## m-hafnium oxide, Nb_Hf-Si_Hf complex, charge -2, spin 1/2, about C1 symmetry, nucleus: Nb with 7 O at 2.09 to 2.30 Å, part of the defect and with the most spin
PBEsol on HSE06 geometries results
remark: transition-metal guests' couplings missed their lab check; may be spin-contaminated; the orbital term is left out, and may be large
anisotropic hyperfine constant b of ⁹³Nb (A∥ = a + 2b): 53.4 MHz